Computed values

Pt8TaZr in Cmmm; DFT (r2SCAN); average volume per atom: 16.0 A^3/atom
Pb4Se3Te in P4mm; MACE-MPA-0 (machine-learned potential) (remark: doubtful: it includes the strain energy of another functional's geometry); heat of formation: -0.52 eV atom⁻¹
MnNi2Li in Fm-3m; MACE-MPA-0 (machine-learned potential); bulk elastic modulus: 107 GPa
Al3Ni2CoZr2Hf in Amm2, +1% (001) biaxial strain; DFT (r2SCAN); mean density of states in a window of roughly ±0.2 eV centred on E_F: 0.633 states/eV per atom; energy relative to the unstrained structure: 2.269 meV atom⁻¹; avg. in-plane stress (+ = tension): 2.291 GPa
Al10Cu2Au3Pt in Amm2; PET-MAD-S 1.6 (machine-learned potential); heat of formation: -0.22 eV atom⁻¹
Li3YAs2 in P-3m1; evGW0@r2SCAN; calculated electronic band gap: 0.90 eV
Al2NiIr2CoHf2 in P-4m2; DFT (r2SCAN); net spin moment: 0.15 μB per atom
MgSnSeTe in P63mc, on the lattice of CdSnSeTe; HLE17; m_e*: 0.48 m_0
manganese aluminum in Pm-3m; TM; mean density of states in a window of roughly ±0.2 eV centred on E_F: 0.976 states/eV per atom; avg. Fermi velocity v_F: 2.777 10⁵ m/s; spin polarization near the Fermi level: -82.80 %; highest spin magnetic moment among all atomic sites: 1.900 Bohr magnetons [measured: MnAl (τ, P4/mmm): ordered moment 1.94 μB (for Mn)]
BaCaMg4As4 in Cmme; DFT (r2SCAN); ρ: 3.874 g/cm³; mean distance to the closest neighbouring atom: 2.787 Å; unit cell dimension a: 6.028 Å; unit cell dimension b: 13.57 Å; c-axis lattice parameter: 12.04 Å; mean distance d_avg of the 4 nearest atoms from the As site: 2.657 Å
Mg3Zn3S5Se in P1, -2.4% uniaxial strain along [100]; hybrid DFT (HSE06); unit cell dimension a: 6.691 Å; unit cell dimension b: 6.886 Å; c-axis lattice parameter: 7.518 Å; ρ: 3.254 g/cm³; mean distance to the closest neighbouring atom: 2.377 Å; shortest Mg–X distance (X in the first shell): 2.426 Å
MnK3Cl5 in I4/mcm, moments aligned ferromagnetically; DFT-PBEsol; heat of formation: -1.69 eV atom⁻¹
VBaSe2H in P4/mmm; hybrid DFT (HSE06) (remark: not the ground state); highest spin magnetic moment among all atomic sites: 1.992 Bohr magnetons
BiBaF6 in R-3m, pressurized to 8 GPa; OFR2; mean density of states in a window of roughly ±0.2 eV centred on E_F: 0.369 states/eV per atom
LiCrSe2 in R-3m; DFT-PBEsol; average volume per atom: 17.8 A^3/atom
Al3PAs2 in Immm; DFT (r2SCAN); heat of formation: -0.30 eV atom⁻¹